Relaxed structures from a DFT study of Hf(NEtMe)4 adsorbed on hydroxylated monoclinic HfO2(-111), with 2.3 terminal OH, 2.3 bridging OH and 2.3 H2O per nm²

They can include metastable forms and reference structures, such as a clean host or a free molecule. Learned potentials proposed many of the starting structures, and made any amorphous part.

A slab (H24Hf36O84), relaxed in r2SCAN+rVV10 with the first 54 atoms held:
144
Lattice="11.8704 0 0 -4.9449 11.0328 0 0 0 28" pbc="T T F"
H 5.781 0.335 5.001
H 0.175 4.016 5.002
H 6.436 7.677 5
H 2.74 1.61 5.149
H 3.403 8.965 5.148
O 3.085 2.509 5.249
H 2.27 3.106 5.204
H 9.008 5.277 5.155
O -2.521 6.178 5.25
H 8.532 6.772 5.204
O 3.746 9.864 5.249
H 2.93 10.46 5.204
O 6.57 0.337 5.549
O 0.965 4.016 5.55
O 7.226 7.679 5.548
H 7.351 2.435 5.778
H 1.745 6.111 5.779
H -3.86 9.795 5.774
O 7.866 3.129 6.224
O 2.26 6.805 6.224
O -3.345 10.486 6.223
O 10.631 0.476 6.784
O 5.026 4.154 6.785
O -0.58 7.831 6.784
O 4.208 0.469 6.934
O -1.397 4.146 6.936
O 4.867 7.824 6.936
Hf 9.511 2.274 7.338
Hf 3.906 5.952 7.338
Hf -1.699 9.63 7.337
Hf 3.778 2.548 7.42
Hf -1.828 6.225 7.42
Hf 4.438 9.903 7.42
O 8.237 0.675 7.487
O 2.632 4.353 7.487
O -2.974 8.031 7.483
Hf 6.253 0.118 7.598
O 1.75 1.951 7.561
Hf 0.649 3.796 7.598
O 8.016 5.628 7.565
Hf 6.913 7.473 7.598
O 2.41 9.307 7.561
Hf 0.501 0.396 7.899
Hf 6.766 4.074 7.9
Hf 1.161 7.751 7.899
O 5.815 2.093 8.199
O 0.21 5.771 8.199
O 6.476 9.449 8.198
O -0.583 2.231 8.48
O 5.682 5.909 8.48
O 0.077 9.586 8.479
O 8.479 3.11 8.806
O 2.873 6.789 8.806
O -2.731 10.466 8.805
O 3.736 2.838 9.454
O -1.871 6.52 9.46
O 4.395 10.185 9.46
O 6.617 0.157 9.83
O 1.006 3.837 9.833
O 7.276 7.513 9.85
O 0.206 0.288 10.019
O 6.468 3.97 10.021
O 0.862 7.647 10.018
Hf 5.477 1.984 10.336
Hf -0.149 5.672 10.358
Hf 6.121 9.346 10.359
O 4.208 0.418 10.609
Hf -0.27 2.285 10.618
O -1.398 4.087 10.625
Hf 5.998 5.967 10.649
O 4.873 7.765 10.64
Hf 0.392 9.641 10.616
O 9.643 1.682 10.802
Hf 8.503 3.48 10.818
O 4.033 5.358 10.8
Hf 2.907 7.162 10.816
O -1.568 9.036 10.815
Hf -2.698 10.84 10.808
Hf 8.389 0.107 11.035
Hf 2.767 3.787 11.012
Hf -2.82 7.446 11.045
O 1.772 1.8 11.391
O 8.038 5.472 11.407
O 2.426 9.155 11.396
O 7.221 1.94 11.564
O 1.627 5.621 11.56
O -3.975 9.295 11.582
O 4.53 2.959 11.91
O -1.09 6.6 11.937
O 5.192 10.303 11.929
O -0.25 2.615 12.634
O 0.397 9.997 12.625
O 5.995 6.232 12.676
O 8.805 3.512 12.962
O 3.242 7.21 12.973
O -2.379 10.91 12.953
O 8.044 0.007 13.149
O 2.417 3.666 13.143
O -3.173 7.339 13.186
Hf 1.484 1.701 13.53
Hf 2.125 9.06 13.522
Hf 7.736 5.349 13.552
Hf 2 5.632 13.796
O 0.892 7.488 13.836
Hf -3.621 9.309 13.787
O 0.25 0.127 13.912
O 5.597 1.407 13.869
Hf 7.588 1.928 13.864
Hf 4.488 3.219 13.868
O 0.016 5.079 13.905
O 6.252 8.748 13.887
Hf -1.131 6.89 13.97
Hf 5.132 10.585 13.95
Hf -1.273 3.49 14.097
O 6.505 3.774 14.057
Hf -0.609 10.848 14.103
Hf 4.984 7.166 14.184
O 9.674 1.609 14.496
O 4.039 5.217 14.454
O -1.592 8.975 14.481
O 3.245 1.674 14.644
O -2.363 5.289 14.627
O 3.861 9.038 14.608
O 0.403 2.666 15.197
O 6.771 6.353 15.176
O 1.041 10.017 15.181
H 7.285 7.1 15.536
H 0.916 3.368 15.631
H 1.575 10.759 15.572
O 7.334 1.277 15.791
O 1.696 5.47 15.849
O -3.967 8.98 15.845
O -0.434 6.953 16.146
H 0.391 6.369 16.186
H -0.098 7.858 16.226
H 6.643 9.903 16.172
O 5.79 10.457 16.182
H 8.149 1.221 16.296
H 11.023 0.326 16.377
H 2.5 5.534 16.374
O 4.638 7.404 16.449
H -3.168 8.992 16.381
H 4.516 8.359 16.573
H 5.418 7.119 16.94

The free adsorbate (C12H32HfN4), relaxed in r2SCAN+rVV10:
49
C12H32HfN4
Hf -0.314 -0.183 -0.178
C 2.856 -1.747 1.818
C 2.553 -0.634 0.817
N 1.566 -0.981 -0.19
C 2.044 -1.954 -1.152
H 1.937 -2.065 2.316
H 3.295 -2.617 1.328
H 3.561 -1.404 2.578
H 3.491 -0.321 0.328
H 2.195 0.245 1.369
H 1.289 -2.123 -1.924
H 2.959 -1.603 -1.653
H 2.273 -2.93 -0.704
C 0.289 0.709 3.772
C -0.418 1.182 2.504
N -1.023 0.121 1.712
C -2.145 -0.516 2.369
H 1.062 -0.024 3.531
H -0.41 0.246 4.468
H 0.759 1.551 4.286
H -1.185 1.926 2.776
H 0.304 1.717 1.871
H -1.851 -1.092 3.257
H -2.641 -1.205 1.683
H -2.892 0.224 2.694
C 1.953 2.911 -1.442
C 0.877 1.998 -2.023
N -0.165 1.634 -1.076
C -1.095 2.711 -0.804
H 2.449 2.418 -0.603
H 1.532 3.852 -1.083
H 2.708 3.151 -2.194
H 0.422 2.48 -2.903
H 1.356 1.081 -2.384
H -0.615 3.589 -0.35
H -1.871 2.376 -0.109
H -1.596 3.05 -1.723
C -2.51 -0.024 -2.991
C -2.413 -1.401 -2.363
N -1.552 -1.423 -1.203
C -1.504 -2.736 -0.582
H -3.167 -0.048 -3.862
H -1.528 0.334 -3.307
H -2.912 0.7 -2.279
H -2.051 -2.125 -3.113
H -3.422 -1.746 -2.082
H -1.125 -3.506 -1.27
H -2.492 -3.062 -0.224
H -0.832 -2.735 0.29

A slab (H24Hf36O84), relaxed in r2SCAN+rVV10 with the first 54 atoms held:
144
Lattice="11.8704 0 0 -4.9449 11.0328 0 0 0 28" pbc="T T F"
H 5.781 0.335 5.001
H 0.175 4.016 5.002
H 6.436 7.677 5
H 2.74 1.61 5.149
H 3.403 8.965 5.148
O 3.085 2.509 5.249
H 2.27 3.106 5.204
H 9.008 5.277 5.155
O -2.521 6.178 5.25
H 8.532 6.772 5.204
O 3.746 9.864 5.249
H 2.93 10.46 5.204
O 6.57 0.337 5.549
O 0.965 4.016 5.55
O 7.226 7.679 5.548
H 7.351 2.435 5.778
H 1.745 6.111 5.779
H -3.86 9.795 5.774
O 7.866 3.129 6.224
O 2.26 6.805 6.224
O -3.345 10.486 6.223
O 10.631 0.476 6.784
O 5.026 4.154 6.785
O -0.58 7.831 6.784
O 4.208 0.469 6.934
O -1.397 4.146 6.936
O 4.867 7.824 6.936
Hf 9.511 2.274 7.338
Hf 3.906 5.952 7.338
Hf -1.699 9.63 7.337
Hf 3.778 2.548 7.42
Hf -1.828 6.225 7.42
Hf 4.438 9.903 7.42
O 8.237 0.675 7.487
O 2.632 4.353 7.487
O -2.974 8.031 7.483
Hf 6.253 0.118 7.598
O 1.75 1.951 7.561
Hf 0.649 3.796 7.598
O 8.016 5.628 7.565
Hf 6.913 7.473 7.598
O 2.41 9.307 7.561
Hf 0.501 0.396 7.899
Hf 6.766 4.074 7.9
Hf 1.161 7.751 7.899
O 5.815 2.093 8.199
O 0.21 5.771 8.199
O 6.476 9.449 8.198
O -0.583 2.231 8.48
O 5.682 5.909 8.48
O 0.077 9.586 8.479
O 8.479 3.11 8.806
O 2.873 6.789 8.806
O -2.731 10.466 8.805
O 3.741 2.844 9.467
O -1.867 6.522 9.453
O 4.392 10.204 9.469
O 1.017 3.835 9.835
O 7.275 7.529 9.847
O 6.623 0.164 9.855
O 0.212 0.293 10.026
O 6.468 3.964 10.023
O 0.863 7.649 10.021
Hf 5.472 1.993 10.367
Hf -0.138 5.666 10.353
Hf 6.091 9.366 10.389
O 4.203 0.421 10.605
Hf -0.262 2.292 10.62
O -1.397 4.092 10.608
Hf 5.996 5.974 10.613
O 4.857 7.762 10.607
Hf 0.401 9.654 10.617
O 9.649 1.686 10.816
Hf 8.511 3.478 10.803
O 4.039 5.356 10.81
Hf 2.897 7.156 10.81
O -1.571 9.045 10.809
Hf -2.696 10.854 10.804
Hf 2.79 3.773 11.049
Hf -2.816 7.456 11.018
Hf 8.425 0.086 11.092
O 1.769 1.812 11.409
O 8.032 5.485 11.373
O 2.426 9.153 11.409
O 7.24 1.936 11.596
O 1.619 5.605 11.57
O -3.98 9.298 11.608
O -1.095 6.605 11.925
O 4.526 2.936 11.959
O 5.177 10.268 11.967
O -0.251 2.63 12.635
O 6.023 6.316 12.633
O 0.394 10.006 12.625
O 8.812 3.585 12.925
O 3.219 7.18 12.93
O -2.402 10.908 12.93
O 2.439 3.685 13.205
O -3.178 7.34 13.167
O 3.085 11.018 13.247
Hf 7.76 5.377 13.489
Hf 2.135 9.059 13.527
Hf 1.458 1.697 13.55
Hf -3.644 9.323 13.735
Hf 7.6 1.972 13.807
Hf 1.978 5.643 13.809
O 0.882 7.502 13.847
O 5.6 1.418 13.909
O -0.005 5.111 13.892
Hf -1.136 6.906 13.946
O 0.26 0.111 14.025
Hf 4.477 3.218 13.995
O 6.511 3.83 13.96
O 6.287 8.736 13.983
Hf -1.284 3.51 14.091
Hf 4.962 7.173 14.09
Hf -0.627 10.865 14.089
Hf 5.12 10.58 14.201
O 9.623 1.694 14.426
O 4.032 5.297 14.545
O -1.621 8.998 14.473
O 3.206 1.624 14.621
O 9.481 5.32 14.639
O 3.846 8.9 14.63
O 0.387 2.708 15.187
O 6.639 6.339 15.233
O 1.011 10 15.196
H 0.893 3.414 15.624
H 1.536 10.697 15.632
O 7.287 1.625 15.849
H 6.398 5.58 15.777
O 1.624 5.436 15.859
H 7.503 7.754 15.873
O -3.786 8.551 15.876
O -0.47 7.006 16.146
H 5.992 2.438 16.228
O 5.101 2.936 16.205
H 0.32 6.377 16.202
H -0.072 7.889 16.189
H -2.916 8.285 16.2
O 5.274 10.617 16.179
H 8.086 1.503 16.372
H 2.411 5.477 16.409
H 10.798 0.247 16.566
H 5.151 3.672 16.819
